Simulation summary

We ran r²SCAN+rVV10 on Ag8Hg3Sn4WSe16 [#1] and found that its magnetization M is 0.00 μB/atom.